{"formula": "C30H18", "sg": "P21/c", "case": "P = 6 GPa", "xc": "HSE06+D3", "conduction-band effective mass [m_0]": 1.27}
{"formula": "C9H5N", "sg": "P-1", "case": "(001) biaxial strain, ε = -0.75%", "xc": "r2SCAN+D3(BJ)", "mh* (harmonic average over directions) [m_0]": 3.900, "energy difference ΔE with respect to the unstrained lattice [meV per atom]": 0.063, "average in-plane stress (tensile positive) [GPa]": -0.124}
{"formula": "Al3As4Ga4N3", "sg": "Imm2", "xc": "SevenNet-0 (machine-learned potential)", "formation energy from the elements [eV per atom]": -0.3}
{"formula": "lead tin selenide PbSn2Se3", "sg": "Immm", "case": "+2.25% equibiaxial strain in (001), other strain components zero", "xc": "HSE06", "energy difference ΔE with respect to the unstrained lattice [meV per atom]": 8.743, "average in-plane stress (tensile positive) [GPa]": 2.356}
{"formula": "titanium vanadium carbide Ti2V2C3", "sg": "R3m", "case": "P = 3 GPa", "xc": "PBEsol", "cell volume per atom [Å³ per atom]": 10}
{"formula": "BaSr2FeO5", "sg": "Immm", "case": "spins alternating (001) planes", "xc": "HSE06", "remark": "doubtful", "magnetic moment [μ_B/atom]": 0.0}
{"formula": "Cs-Na-Tl-Bi compound CsNaTlBi", "sg": "R3m", "xc": "MGGAC", "calculated Eg [eV]": 0.7}
{"formula": "Sr3Al3Ge2NbO14", "sg": "P321", "xc": "HSE06", "formation energy from the elements [eV per atom]": -2.9}
{"formula": "platinum silver nickel silicide Pt2AgNiSi4", "sg": "Pm", "case": "(001) biaxial strain, ε = +1.5%", "xc": "MACE-MPA-0 (machine-learned potential)", "cell volume per atom [Å³ per atom]": 15}
{"formula": "AsC2Nb4Zn", "sg": "P-6m2", "xc": "MS-B86bl", "density of states within about 0.2 eV of the Fermi energy [states/eV per atom]": 0.353}
{"formula": "In5Ga3Se7S", "sg": "P3m1", "case": "at 2 GPa", "xc": "HSE06+D3", "ΔV/V0 [%]": -6.775}
{"formula": "vanadium cobalt germanide VCoGe2", "sg": "P4/nmm", "case": "(001) biaxial strain, ε = +0.5%", "xc": "optB88-vdW", "cell volume per atom [Å³ per atom]": 14}
{"formula": "gadolinium molybdenum oxide Gd2MoO6", "sg": "I-42m", "xc": "PET-OMat-S (machine-learned potential)", "incompressibility [GPa]": 113}
{"formula": "lead zinc telluride PbZnTe2", "sg": "R3m", "xc": "HSE06+D3", "cell volume per atom [Å³ per atom]": 35}
{"formula": "potassium lithium thallium antimonide KLiTlSb", "sg": "R3m", "xc": "PBEsol+D3(BJ)", "remark": "without LO-TO splitting", "highest Γ-point phonon frequency [cm⁻¹]": 387}
{"formula": "ordered CoZnSn0.5Ge0.5", "sg": "Amm2", "xc": "MACE-MPA-0 (machine-learned potential)", "formation energy from the elements [eV per atom]": -0.1}